First-principles data

## triclinic HfZrO4 (101) [baddeleyite (-101)]/trigonal Ag2BaS2 (10-11) junction
r2SCAN+rVV10 results
work of separation per unit area: 0.87 J/m^2
shortest film–substrate distance: 2.42 Å
potential step due to the interface dipole: 0.96 eV

## In0.0625Al0.4375Ga0.5N/Ga0.4375Al0.5625N on GaN(0001)
HSE06+SOC results
remark: this method failed a lab check: barrier for holes
VBO (In0.0625Al0.4375Ga0.5N relative to Ga0.4375Al0.5625N): 0.036 eV

## R-3m MgCN2(11-20) on Pnma GeSe(100)
r2SCAN+rVV10 with HSE06 band edges results
VBO (MgCN2 relative to GeSe): -1.19 eV
CBO (MgCN2 relative to GeSe): 2.50 eV

## TiAl(101) on PtSi(111) (MnP structure)
r2SCAN+rVV10 results
remark: this method failed its lab check
interface separation energy: 3.21 J/m^2
Wad (capped at 2γ_metal): 3.21 J/m^2
contact angle θ: 55 deg

## BiScO3/Sr0.5Ba0.5TiO3 on BiScO3(001)
a dielectric-dependent hybrid+SOC results
remark: this method failed a lab check: barrier for electrons
CBO (Sr0.5Ba0.5TiO3 relative to BiScO3): -0.855 eV

## interfacial B occupying the Si site in the C54-TiSi2(010)/Si(001) contact, 1.35×10¹⁴/cm²
HSE results
remark: another sort of site lies lower; the contact is strongly strained; an idealized interface; the same calculation in r2SCAN failed its lab check
relative energy when substituting for Si in the bulk-like region of Si (main interface site = 0): 1.20 eV
relative energy (Si site in the 3rd Si atomic layer vs. main interface site): 0.39 eV
solute energy relative to the main interface site (Si site, second atomic layer on the Si side): 0.00 eV
−E_seg for a dopant on the Si site in bulk C54-TiSi2, with E_seg = E(main interface site) − E(bulk): 2.22 eV

## Im-3m V(110) on I4/mmm Pr2O2Te(103)
r2SCAN+rVV10 results
shortest film–substrate distance: 1.88 Å
potential step due to the interface dipole: 2.55 eV

## hexagonal V2AlC (0001)/rhombohedral Ga2O3 (0001) interface
r2SCAN+rVV10 with HSE06 band edges results
remark: this method failed a lab check: a barrier's change between two metals on one substrate
Ec − EF at the interface: 0.18 eV
EF − Ev at the interface: 4.45 eV

## Pb (111) on top of SiC (10−10) (4H type)
r2SCAN+rVV10 results
remark: this method failed its lab check
interface separation energy: 1.81 J/m^2
Wad (capped at 2γ_metal): 0.93 J/m^2
contact angle θ: 0 deg
measured: Pb on SiC: work of adhesion 0.025 J/m² (ceramic, 603 K, liquid metal, reaction-bonded SiC, sessile drop contact angle)

## tetragonal Zr2Si (001)/cubic HfN (100) junction
r2SCAN+rVV10 results
work of separation per unit area: 3.39 J/m^2
shortest film–substrate distance: 2.33 Å
contact potential difference: 2.04 eV

## Ti3Ir/ZrO2 interface
r²SCAN results
remark: a learned potential made the glass; this method failed a lab check: effective work function on HfO₂
gate electrode EWF: 3.707 eV

## Fd-3m Ti2C(100) on Fm-3m HoAs(100)
r2SCAN+rVV10 results
work of separation per unit area: 1.81 J/m^2
shortest film–substrate distance: 2.51 Å
contact potential difference: -0.21 eV

## rhombohedral Bi (01-12)/trigonal SiO2 (01-11) interface
r2SCAN+rVV10 with HSE06 band edges results
remark: this method failed a lab check: a barrier's change between two metals on one substrate
Ec − EF at the interface: 3.72 eV
EF − Ev at the interface: 4.14 eV

## orthorhombic CaAg (010)/tetragonal CuAlS2 (110) junction
r2SCAN+rVV10 results
shortest film–substrate distance: 2.63 Å
potential step due to the interface dipole: -1.85 eV

## Ga in place of Si at the interface of C54-TiSi2(111) on Si(001), 1.12×10¹⁴ per cm²
HSE results
remark: the reference site may not be converged; an idealized interface; the same calculation in r2SCAN failed its lab check
segregation energy from bulk Si: -1.18 eV
segregation energy E_seg referenced to C54-TiSi2 bulk (negative = favors interface): -0.80 eV
solution energy difference of the dopant, C54-TiSi2 minus Si: -0.38 eV

## monoclinic MgMoO4 (110) on a tetragonal MgH2 (101) substrate
r2SCAN+rVV10 with HSE06 band edges results
VBO (MgMoO4 relative to MgH2): -1.66 eV
CBO (MgMoO4 relative to MgH2): -1.42 eV